| compound | space group | case | theory | remark | result |
|---|---|---|---|---|---|
| Cu2ZnSiSTe3 | Cm, #8 | gallium replacing zinc, 1 of 4 replaced | DFT-PBEsol | - | substitution energy 0.75 eV |
| YSeO3F | P21/c | Ga substituting for Se, 1 in 4 | vdW-DF-cx | - | calculated largest energy gap near the Fermi level 4.170 eV; calculated E_LUMO − E_HOMO 0.000 eV |
| Ti2NbZn | P4/mmm, #123 | neutral zinc-on-titanium antisite, supercell size: 32 atoms | r2SCAN+D3(BJ) | - | near-Fermi-level density of states (DOS, window half-width ≈ 0.4 eV) 0.944 states/eV per atom |
| In2Al3N5 | C2 | (100) surface, 7.3 Å film | DFT-HSE06 | - | calculated minimum vertical band gap 1.591 eV |
| Hf2Nb2CN3 | P4/mmm | Ti substituting for Hf (next to 6 N), 1 in 8 | DFT-r2SCAN | doubtful | substitution energy 0.07 eV |
| Ti4NiZn (110) surface | P4/mmm, #123 | slab thickness = 8.4 Å | DFT-HSE06 | - | near-Fermi-level density of states (DOS, window half-width ≈ 0.2 eV) 0.479 states/eV per atom; spin polarization near the Fermi level 1.58 %; largest single-site spin moment (m_max) 1.276 μB |
| Ga2S3 (010) surface | Cm, #8 | slab thickness = 7.3 Å | HSEsol | doubtful: it includes the strain energy of another functional's geometry | surface energy σ 0.35 J/m2 |
| MoAl5 | P6322, #182 | cadmium replacing molybdenum, 1 of 6 replaced | r2SCAN+D3(BJ) | - | near-Fermi-level density of states (DOS, window half-width ≈ 0.4 eV) 0.276 states/eV per atom |
| Sc4Pd2AgIn (10-10) surface | R-3m, #166 | slab thickness = 6.8 Å | DFT-r2SCAN | - | near-Fermi-level density of states (DOS, window half-width ≈ 0.2 eV) 0.672 states/eV per atom |
| RbAu2PSe4 (010) surface | I222, #23 | slab thickness = 12.0 Å | DFT-HSE06 | - | E_vac − E_VBM 5.86 eV |
| LaPdZn2Si | Imm2, #44 | indium replacing silicon, 11.1% In-doped | DFT-HSE06 | - | near-Fermi-level density of states (DOS, window half-width ≈ 0.4 eV) 0.394 states/eV per atom |
| Zr2Mo2C3 | R3m | (11-20) surface, 6.3 Å film | r2SCAN+SOC | doubtful: it includes the strain energy of another functional's geometry | surface energy σ 2.55 J/m2 |
| SrSb2 | P21/m | - | OFR2 | - | calculated band gap 0.00 eV |
| ScZrRuGa (110) surface | P4mm, #99 | slab thickness = 9.2 Å | PET-OMAD-S (machine-learned potential) | - | surface energy σ 1.66 J/m2 |
| Zr4V8W4C7N | Fmm2 | - | DFT-r2SCAN | - | ρ 9.037 g/cc; average nearest-neighbor distance 2.060 angstrom; cell length a 8.947 angstrom; cell length b 9.046 angstrom; c-axis lattice parameter 14.58 angstrom; mean bond length at the N site for 6-fold coordination 2.240 angstrom |
| Y4AgZn | P4/mmm, #123 | neutral yttrium-on-zinc antisite, 24-atom supercell, referenced to the pure elements | DFT-HSE06 | doubtful: it includes the strain energy of another functional's geometry | defect formation enthalpy ΔHf 2.22 eV |